Relaxed structures from a DFT study of In on Zn's site at the Zn core of the 30° Shockley partial in ZnSe (F-43m)

They can include metastable forms and reference structures, such as a clean host or a free molecule. Learned potentials proposed many of the starting structures, and made any amorphous part.

The defect in the perfect supercell (InSe288Zn287, net moment 0.6 μB), relaxed in r2SCAN:
576
Lattice="20.8208 -19.63 0 20.8208 19.63 0 0 0 16.0279" pbc="T T T"
Se 20.821 -17.175 0
Zn 23.134 -16.359 0
Se 16.193 -13.899 0
Se 23.13 -13.906 0
Zn 18.507 -13.084 0
Zn 25.442 -13.092 0.001
Se 11.567 -10.629 -0.001
Se 18.505 -10.631 0
Se 25.438 -10.637 0.001
Zn 13.88 -9.812 -0.001
Zn 20.817 -9.815 0
Zn 27.747 -9.825 0.007
Se 13.88 -7.36 -0.001
Se 20.815 -7.362 -0.001
Se 27.729 -7.367 0.007
Zn 9.256 -6.542 -0.001
Zn 16.192 -6.543 -0.001
Zn 23.125 -6.543 0.001
Se 9.255 -4.089 -0.001
Se 16.193 -4.09 -0.001
Se 23.131 -4.09 -0.001
Se 30.064 -4.082 0.002
Se 37.024 -4.083 0.006
Zn 4.631 -3.271 0
Zn 11.568 -3.273 -0.001
Zn 18.506 -3.274 -0.001
Zn 25.439 -3.268 0.002
Se 4.628 -0.818 0
Se 11.568 -0.819 0
Se 18.508 -0.82 -0.001
Se 25.446 -0.817 -0.001
Se 32.383 -0.785 0.007
Se 39.332 -0.813 0
Zn 0.007 0.004 0.001
Zn 6.941 -0.003 0
Zn 13.881 -0.005 -0.001
Zn 20.82 -0.002 -0.001
Zn 27.755 0.007 0.002
Zn 34.706 0.017 0.007
Se 6.939 2.451 0
Se 13.882 2.45 0
Se 20.823 2.452 -0.001
Se 27.761 2.457 -0.001
Se 34.701 2.465 0.001
Zn 9.253 3.263 0.001
Zn 16.197 3.261 -0.001
Zn 23.135 3.271 -0.001
Zn 30.071 3.281 0.001
Zn 37.017 3.28 0.001
Se 9.25 5.719 0
Se 16.199 5.718 0.001
Se 23.137 5.725 -0.001
Se 30.074 5.732 -0.001
Zn 11.565 6.52 0.003
Zn 18.514 6.534 0
Zn 25.45 6.545 -0.001
Zn 32.387 6.549 0
Se 11.564 8.986 0.005
Se 18.514 8.992 0
Se 25.45 8.998 -0.001
Zn 13.892 9.733 0.016
Zn 20.831 9.812 0
Zn 27.763 9.818 -0.001
Se 20.829 12.267 0.001
Se 27.764 12.271 -0.001
Zn 16.276 13.103 0.016
Zn 23.145 13.088 -0.001
Se 23.137 15.541 0
Zn 18.528 16.368 0.003
Zn 30.015 -6.525 0.06
Zn 32.352 -3.221 0.059
Se 13.955 12.216 0.12
Zn 19.665 -16.356 2.003
Se 19.661 -13.904 2.003
Se 26.602 -13.906 2.003
Zn 15.037 -13.082 2.004
Zn 21.974 -13.088 2.004
Se 15.036 -10.63 2.003
Se 21.972 -10.634 2.004
Se 28.913 -10.637 2.005
Zn 10.411 -9.812 2.003
Zn 17.349 -9.814 2.003
Zn 24.282 -9.818 2.006
Se 10.411 -7.359 2.002
Se 17.348 -7.361 2.003
Se 24.276 -7.364 2.006
Se 31.225 -7.366 2.011
Zn 12.724 -6.542 2.003
Zn 19.659 -6.544 2.003
Zn 26.58 -6.541 2.016
Se 5.786 -4.089 2.003
Se 12.724 -4.089 2.003
Se 19.663 -4.091 2.003
Se 26.597 -4.089 2.005
Se 33.547 -4.082 2.011
Zn 8.099 -3.272 2.003
Zn 15.037 -3.273 2.003
Zn 21.974 -3.272 2.003
Zn 28.902 -3.261 2.015
Zn 35.866 -3.259 2.013
Se 1.159 -0.816 2.004
Se 8.098 -0.818 2.003
Se 15.038 -0.82 2.003
Se 21.977 -0.819 2.003
Se 28.914 -0.812 2.005
Se 35.86 -0.812 2.005
Zn 3.474 0.001 2.003
Zn 10.411 -0.004 2.003
Zn 17.351 -0.005 2.003
Zn 24.288 0.002 2.003
Zn 31.221 0.022 2.016
Zn 38.177 0.007 2.005
Se 17.353 2.449 2.003
Se 3.47 2.454 2.003
Se 10.41 2.451 2.004
Se 24.292 2.454 2.002
Se 31.228 2.469 2.006
Se 38.171 2.457 2.003
Zn 5.783 3.269 2.003
Zn 12.724 3.261 2.004
Zn 19.666 3.267 2.003
Zn 26.603 3.275 2.003
Zn 33.544 3.281 2.005
Se 12.726 5.719 2.006
Se 19.668 5.722 2.003
Se 26.605 5.727 2.002
Se 33.544 5.732 2.003
Zn 8.093 6.535 2.005
Zn 15.045 6.517 2.011
Zn 21.982 6.541 2.003
Zn 28.917 6.549 2.003
Se 15.053 8.975 2.021
Se 21.983 8.995 2.003
Se 28.919 9.001 2.002
Zn 10.402 9.803 2.013
Zn 17.367 9.804 2.007
Zn 24.297 9.815 2.003
Se 17.377 12.262 2.021
Se 24.296 12.269 2.003
Zn 19.691 13.089 2.011
Zn 26.61 13.088 2.003
Se 19.671 15.541 2.006
Zn 21.987 16.362 2.004
Zn 33.521 -6.526 2.071
Se 20.82 -17.175 4.006
Zn 23.134 -16.358 4.007
Se 16.192 -13.902 4.007
Se 23.132 -13.905 4.006
Zn 18.506 -13.085 4.007
Zn 25.444 -13.089 4.007
Se 11.566 -10.629 4.006
Se 18.504 -10.633 4.007
Se 25.444 -10.634 4.007
Zn 13.879 -9.812 4.006
Zn 20.816 -9.816 4.007
Zn 27.753 -9.818 4.009
Se 13.879 -7.36 4.006
Se 20.813 -7.363 4.008
Se 27.754 -7.363 4.008
Zn 9.257 -6.542 4.006
Zn 16.191 -6.543 4.006
Zn 23.122 -6.543 4.01
Zn 30.059 -6.54 4.018
Se 9.255 -4.089 4.006
Se 16.193 -4.09 4.006
Se 23.13 -4.09 4.007
Se 30.072 -4.088 4.008
Se 37.019 -4.088 4.008
Zn 4.632 -3.27 4.007
Zn 11.568 -3.273 4.006
Zn 18.506 -3.274 4.006
Zn 25.439 -3.268 4.009
Zn 32.379 -3.259 4.018
Se 4.628 -0.817 4.007
Se 11.568 -0.819 4.007
Se 18.508 -0.821 4.006
Se 25.445 -0.816 4.007
Se 32.386 -0.81 4.008
Se 39.33 -0.816 4.007
Zn 0.004 0.003 4.007
Zn 6.942 -0.001 4.007
Zn 13.881 -0.005 4.007
Zn 20.82 -0.002 4.006
Zn 27.754 0.007 4.009
Zn 34.701 0.009 4.009
Se 13.883 2.449 4.007
Se 6.94 2.453 4.007
Se 20.823 2.451 4.005
Se 27.76 2.458 4.007
Se 34.7 2.458 4.007
Zn 9.253 3.267 4.007
Zn 16.198 3.258 4.008
Zn 23.135 3.271 4.006
Zn 30.07 3.283 4.01
Zn 37.015 3.276 4.007
Se 9.253 5.723 4.007
Se 16.202 5.713 4.012
Se 23.137 5.724 4.005
Se 30.073 5.733 4.008
Zn 11.566 6.533 4.008
Zn 18.515 6.535 4.008
Zn 25.45 6.545 4.006
Zn 32.387 6.549 4.007
Se 11.568 8.992 4.009
Se 18.517 8.991 4.01
Se 25.451 8.998 4.005
Zn 13.881 9.802 4.014
Zn 20.832 9.812 4.008
Zn 27.764 9.818 4.006
Se 13.892 12.261 4.023
Se 20.835 12.266 4.012
Se 27.764 12.271 4.005
Zn 16.206 13.091 4.014
Zn 23.148 13.088 4.008
Se 23.139 15.541 4.007
Zn 18.516 16.363 4.008
Zn 19.665 -16.356 6.01
Se 19.662 -13.904 6.01
Se 26.602 -13.906 6.01
Zn 15.036 -13.084 6.01
Zn 21.975 -13.087 6.01
Se 15.035 -10.632 6.01
Se 21.974 -10.634 6.01
Se 28.915 -10.635 6.01
Zn 10.411 -9.811 6.01
Zn 17.347 -9.814 6.01
Zn 24.285 -9.816 6.01
Se 10.411 -7.359 6.01
Se 17.346 -7.362 6.01
Se 24.285 -7.362 6.01
Se 31.23 -7.363 6.01
Zn 12.724 -6.543 6.01
Zn 19.657 -6.544 6.01
Zn 26.593 -6.542 6.01
Zn 33.539 -6.539 6.009
Se 5.787 -4.088 6.01
Se 12.724 -4.089 6.01
Se 19.661 -4.091 6.01
Se 26.6 -4.089 6.01
Se 33.546 -4.087 6.01
Zn 8.1 -3.271 6.01
Zn 15.037 -3.274 6.01
Zn 21.972 -3.271 6.01
Zn 28.909 -3.265 6.01
Zn 35.86 -3.265 6.01
Se 1.158 -0.817 6.01
Se 8.098 -0.817 6.01
Se 15.038 -0.821 6.01
Se 21.976 -0.818 6.01
Se 28.916 -0.815 6.01
Se 35.859 -0.815 6.01
Zn 3.473 0.001 6.01
Zn 10.412 -0.003 6.01
Zn 17.352 -0.008 6.01
Zn 24.287 0.002 6.01
Zn 31.226 0.01 6.01
Zn 38.175 0.005 6.01
Se 17.356 2.445 6.01
Se 3.47 2.454 6.01
Se 10.411 2.452 6.01
Se 24.29 2.455 6.01
Se 31.229 2.46 6.01
Se 38.171 2.456 6.01
Zn 5.783 3.269 6.01
Zn 12.725 3.265 6.01
Zn 19.668 3.266 6.01
Zn 26.602 3.276 6.01
Zn 33.543 3.278 6.01
Se 12.726 5.721 6.01
Se 19.671 5.72 6.01
Se 26.605 5.728 6.01
Se 33.543 5.729 6.01
Zn 8.094 6.538 6.01
Zn 15.041 6.531 6.01
Zn 21.984 6.54 6.01
Zn 28.916 6.551 6.01
Se 15.045 8.988 6.01
Se 21.985 8.994 6.01
Se 28.918 9.002 6.01
Zn 10.405 9.811 6.01
Zn 17.359 9.809 6.01
Zn 24.298 9.815 6.01
Se 17.361 12.265 6.01
Se 24.301 12.268 6.01
Zn 19.677 13.088 6.01
Zn 26.613 13.089 6.01
Se 19.669 15.541 6.01
Zn 21.984 16.36 6.01
Se 20.82 -17.175 8.013
Zn 23.134 -16.358 8.013
Se 16.192 -13.902 8.013
Se 23.132 -13.905 8.013
Zn 18.506 -13.085 8.013
Zn 25.444 -13.089 8.012
Se 11.566 -10.629 8.013
Se 18.504 -10.633 8.013
Se 25.443 -10.635 8.013
Zn 13.879 -9.812 8.013
Zn 20.816 -9.816 8.012
Zn 27.753 -9.818 8.01
Se 13.879 -7.36 8.013
Se 20.813 -7.363 8.012
Se 27.754 -7.363 8.012
Zn 9.257 -6.542 8.014
Zn 16.191 -6.543 8.014
Zn 23.122 -6.543 8.01
Zn 30.06 -6.54 8.003
Se 9.255 -4.089 8.013
Se 16.193 -4.09 8.014
Se 23.13 -4.09 8.013
Se 30.072 -4.088 8.012
Se 37.019 -4.088 8.011
Zn 4.632 -3.27 8.013
Zn 11.568 -3.273 8.013
Zn 18.506 -3.274 8.014
Zn 25.439 -3.268 8.011
Zn 32.38 -3.259 8.003
Se 4.628 -0.817 8.013
Se 11.568 -0.819 8.013
Se 18.508 -0.821 8.014
Se 25.445 -0.816 8.013
Se 32.386 -0.811 8.012
Se 39.33 -0.816 8.013
Zn 0.004 0.003 8.013
Zn 6.942 -0.001 8.013
Zn 13.881 -0.005 8.013
Zn 20.82 -0.002 8.014
Zn 27.754 0.006 8.011
Zn 34.701 0.009 8.01
Se 13.882 2.45 8.013
Se 6.94 2.453 8.013
Se 20.823 2.451 8.014
Se 27.759 2.458 8.013
Se 34.701 2.458 8.013
Zn 9.253 3.267 8.013
Zn 16.198 3.259 8.011
Zn 23.135 3.271 8.014
Zn 30.07 3.282 8.01
Zn 37.015 3.276 8.012
Se 9.253 5.723 8.013
Se 16.202 5.713 8.008
Se 23.137 5.724 8.014
Se 30.073 5.733 8.012
Zn 11.566 6.533 8.012
Zn 18.515 6.535 8.012
Zn 25.45 6.545 8.014
Zn 32.387 6.549 8.012
Se 11.568 8.992 8.011
Se 18.517 8.991 8.01
Se 25.451 8.998 8.014
Zn 13.881 9.802 8.006
Zn 20.832 9.812 8.012
Zn 27.763 9.818 8.014
Se 13.892 12.261 7.995
Se 20.835 12.266 8.008
Se 27.765 12.271 8.014
Zn 16.206 13.091 8.006
Zn 23.148 13.088 8.011
Se 23.139 15.541 8.013
Zn 18.516 16.363 8.012
Zn 33.519 -6.525 9.945
Zn 19.665 -16.356 10.016
Se 19.661 -13.904 10.016
Se 26.602 -13.906 10.016
Zn 15.037 -13.082 10.016
Zn 21.974 -13.088 10.016
Se 15.036 -10.63 10.016
Se 21.972 -10.634 10.016
Se 28.914 -10.636 10.015
Zn 10.411 -9.812 10.017
Zn 17.348 -9.814 10.016
Zn 24.282 -9.818 10.014
Se 10.411 -7.359 10.017
Se 17.348 -7.361 10.017
Se 24.276 -7.364 10.014
Se 31.225 -7.366 10.011
Zn 12.724 -6.542 10.017
Zn 19.659 -6.544 10.017
Zn 26.58 -6.541 10.004
Se 5.786 -4.089 10.017
Se 12.724 -4.089 10.017
Se 19.662 -4.091 10.017
Se 26.597 -4.089 10.015
Se 33.547 -4.082 10.011
Zn 8.099 -3.272 10.017
Zn 15.037 -3.273 10.017
Zn 21.973 -3.272 10.016
Zn 28.903 -3.261 10.006
Zn 35.866 -3.259 10.006
Se 1.159 -0.816 10.016
Se 8.098 -0.818 10.017
Se 15.038 -0.82 10.017
Se 21.977 -0.819 10.017
Se 28.914 -0.812 10.015
Se 35.859 -0.812 10.015
Zn 3.474 0.001 10.016
Zn 10.411 -0.004 10.016
Zn 17.351 -0.005 10.017
Zn 24.288 0.002 10.016
Zn 31.221 0.022 10.004
Zn 38.177 0.007 10.015
Se 17.353 2.449 10.017
Se 3.47 2.454 10.016
Se 10.41 2.451 10.016
Se 24.291 2.454 10.017
Se 31.228 2.468 10.014
Se 38.171 2.457 10.016
Zn 5.783 3.269 10.016
Zn 12.724 3.261 10.016
Zn 19.666 3.267 10.017
Zn 26.603 3.275 10.016
Zn 33.544 3.282 10.014
Se 12.726 5.719 10.014
Se 19.668 5.722 10.017
Se 26.605 5.727 10.017
Se 33.544 5.732 10.016
Zn 8.093 6.535 10.015
Zn 15.045 6.517 10.009
Zn 21.982 6.541 10.017
Zn 28.917 6.549 10.017
Se 15.053 8.975 9.999
Se 21.982 8.995 10.017
Se 28.918 9.001 10.017
Zn 10.402 9.803 10.007
Zn 17.367 9.804 10.013
Zn 24.297 9.816 10.017
Se 17.376 12.262 9.999
Se 24.296 12.269 10.017
Zn 19.691 13.089 10.009
Zn 26.61 13.089 10.017
Se 19.671 15.541 10.014
Zn 21.987 16.362 10.015
Se 13.955 12.216 11.897
Se 20.821 -17.175 12.02
Zn 23.134 -16.359 12.02
Se 16.193 -13.899 12.02
Se 23.13 -13.906 12.02
Zn 18.507 -13.084 12.02
Zn 25.442 -13.092 12.019
Se 11.567 -10.629 12.02
Se 18.505 -10.631 12.02
Se 25.438 -10.637 12.019
Zn 13.88 -9.812 12.02
Zn 20.817 -9.815 12.02
Zn 27.747 -9.825 12.013
Se 13.88 -7.36 12.02
Se 20.815 -7.362 12.02
Se 27.73 -7.367 12.012
Zn 9.256 -6.542 12.02
Zn 16.192 -6.543 12.02
Zn 23.124 -6.543 12.019
Zn 30.017 -6.526 11.965
Se 9.255 -4.089 12.02
Se 16.193 -4.09 12.02
Se 23.131 -4.09 12.02
Se 30.065 -4.082 12.018
Se 37.023 -4.083 12.014
Zn 4.631 -3.271 12.02
Zn 11.568 -3.273 12.02
Zn 18.506 -3.274 12.02
Zn 25.439 -3.268 12.018
Zn 32.354 -3.223 11.966
Se 4.628 -0.818 12.02
Se 11.568 -0.819 12.02
Se 18.508 -0.82 12.021
Se 25.446 -0.817 12.02
Se 32.383 -0.787 12.012
Se 39.332 -0.813 12.019
Zn 0.007 0.004 12.019
Zn 6.942 -0.003 12.02
Zn 13.881 -0.005 12.02
Zn 20.82 -0.002 12.02
Zn 27.755 0.007 12.018
Zn 34.705 0.017 12.012
Se 6.939 2.451 12.02
Se 13.882 2.45 12.02
Se 20.823 2.452 12.02
Se 27.76 2.458 12.02
Se 34.701 2.465 12.019
Zn 9.253 3.263 12.019
Zn 16.197 3.261 12.02
Zn 23.135 3.271 12.02
Zn 30.071 3.282 12.019
Zn 37.017 3.28 12.019
Se 9.25 5.719 12.02
Se 16.199 5.718 12.019
Se 23.137 5.725 12.02
Se 30.074 5.732 12.02
Zn 11.565 6.521 12.017
Zn 18.514 6.534 12.02
Zn 25.45 6.545 12.02
Zn 32.387 6.549 12.02
Se 11.564 8.986 12.015
Se 18.514 8.992 12.019
Se 25.45 8.998 12.02
Zn 13.892 9.733 12.003
Zn 20.831 9.813 12.02
Zn 27.763 9.818 12.02
Se 20.829 12.267 12.019
Se 27.763 12.271 12.021
Zn 16.275 13.104 12.003
Zn 23.145 13.088 12.02
Se 23.138 15.541 12.02
Zn 18.528 16.368 12.017
Zn 19.67 -16.351 14.024
Se 19.663 -13.9 14.024
Se 26.594 -13.913 14.024
Zn 15.037 -13.082 14.024
Zn 21.976 -13.086 14.024
Se 28.892 -10.653 14.024
Se 15.036 -10.63 14.024
Se 21.973 -10.633 14.024
Zn 10.411 -9.812 14.024
Zn 17.349 -9.813 14.024
Zn 24.284 -9.817 14.024
Se 10.411 -7.359 14.024
Se 17.348 -7.361 14.024
Se 24.281 -7.363 14.024
Se 31.085 -7.413 14.026
Zn 12.724 -6.542 14.024
Zn 19.659 -6.544 14.024
Zn 26.585 -6.539 14.023
In 33.543 -6.541 14.022
Se 5.785 -4.089 14.024
Se 12.724 -4.089 14.024
Se 19.663 -4.091 14.024
Se 26.598 -4.088 14.024
Se 33.546 -3.934 14.026
Zn 8.099 -3.272 14.024
Zn 15.037 -3.273 14.024
Zn 21.973 -3.271 14.024
Zn 28.901 -3.259 14.023
Zn 35.929 -3.222 14.024
Se 1.157 -0.818 14.024
Se 8.097 -0.818 14.024
Se 15.038 -0.82 14.024
Se 21.977 -0.819 14.024
Se 28.915 -0.812 14.024
Se 35.867 -0.786 14.024
Zn 3.472 -0.002 14.024
Zn 10.411 -0.004 14.024
Zn 17.351 -0.005 14.024
Zn 24.288 0.002 14.024
Zn 31.221 0.018 14.023
Zn 38.189 0.02 14.024
Se 17.353 2.449 14.024
Se 3.467 2.451 14.024
Se 10.41 2.451 14.024
Se 24.291 2.454 14.024
Se 31.229 2.465 14.024
Se 38.175 2.467 14.024
Zn 5.78 3.263 14.024
Zn 12.724 3.261 14.024
Zn 19.666 3.267 14.024
Zn 26.603 3.275 14.024
Zn 33.544 3.281 14.024
Se 12.725 5.72 14.024
Se 19.668 5.722 14.024
Se 26.605 5.727 14.024
Se 33.544 5.731 14.024
Zn 8.085 6.519 14.024
Zn 15.043 6.52 14.024
Zn 21.982 6.541 14.024
Zn 28.917 6.549 14.024
Se 15.047 8.985 14.024
Se 21.982 8.995 14.024
Se 28.918 9.001 14.024
Zn 10.388 9.733 14.024
Zn 17.368 9.802 14.024
Zn 24.297 9.815 14.024
Se 17.365 12.263 14.024
Se 24.296 12.269 14.024
Zn 19.688 13.089 14.024
Zn 26.61 13.088 14.024
Se 19.669 15.541 14.024
Zn 21.986 16.36 14.024
